At the HSE06@PBE level, fluorite strontium fluoride (Fm$\bar{3}$m, no. 225) shows a computed band gap of 9.40 eV.

According to rev-vdW-DF2, a two-dimensional crystal of SnPS$_3$ (R$\bar{3}$, no. 148) (2-layer) has a cleavage energy of 0.26 J/m².

According to HSE06@PBE, a sheet of 1T-HfSe2 (P-3m1) (3 layers) has a computed band gap of 1.15 eV. In experiments on bulk HfSe2 (P-3m1), the band gap is 1.1 eV.

According to PET-OMat-S (machine-learned potential), TaNbSe$_8$ (P422, no. 89) has a formation energy of -0.53 eV per atom.

At the DFT (PBEsol) level, the (100) CoAuGeSi surface (Pmn2$_1$, no. 31) (t$_{film}$ = 3.6 Å) shows a surface energy of 1.21 J/m².

According to HSE06@PBE, a neutral O monovacancy (site 6 of 6) in Mg$_2$SiGeO$_6$ (Cm, no. 8) (cell size N$_{atoms}$ = 30) has a computed widest gap near the Fermi level of 3.314 eV and a computed gap between filled and empty levels of 3.314 eV.

According to DFT (r2SCAN), the (001) rock-salt hafnium carbide surface (Fm$\bar{3}$m, no. 225) (t$_{film}$ = 4.6 Å) (remark: doubtful: it includes the strain energy of another functional's geometry) has a surface energy of 1.99 J/m². Experimentally, HfC (phase not stated) has a mean surface energy of 2.13 J/m² (1723 K, multiphase equilibrium).

At the DFT (PBEsol) level, La$_3$Pt$_2$ (R$\bar{3}$, no. 148) shows a density of states within about 0.4 eV of the Fermi level of 0.949 states/eV per atom.

At the PBE+D3(BJ) level, a neutral oxygen interstitial defect in monoclinic AlCl3 (aluminum chloride) (C2/m, #12) (32-atom simulation cell, -1.5% equibiaxial strain parallel to (001)) shows a largest shift of a host atom of 0.995 Å.

According to DFT (r2SCAN), CuO (P63mc) has a density of states within about 0.4 eV of the Fermi level of 1.055 states/eV per atom.

At the revPBE level, TiCoGe (P$\bar{6}$2m, no. 189) shows a magnetic moment of 0.09 μB per atom.

According to DFT (PBEsol), a neutral Sb monovacancy in GaAlAsSb (R3m, no. 160) (cell size N$_{atoms}$ = 28) has a mean outward shift of the defect site's first shell of neighbours of -0.352 Å and a largest shift of a host atom of 0.664 Å.

According to DFT (PBEsol), RuNiSi$_2$ (P2$_1$, no. 4) has a shortest distance between two atoms of 2.355 Å.

According to DFT (r2SCAN), a N atom occupying a C lattice site (next to 3 Nb and 1 Si) in NbSiC$_2$ (P3m1, no. 156) (doped with 25% nitrogen) has a lattice constant a of 3.168 Å, a lattice constant c of 11.02 Å, a mean distance from the doped site to its 4 nearest neighbours of 2.038 Å and a change in volume per atom of -2.568 %.

According to DFT (PBEsol), HfNbW2O8 (hafnium niobium tungsten oxide) (Pmmm) has a density of states within about 0.4 eV of the Fermi level of 0.489 states/eV per atom.

At the AM05 level, the (100) In$_2$GaSb$_3$ surface (Imm2, no. 44) (t$_{film}$ = 6.8 Å) shows an ionization energy of 4.48 eV.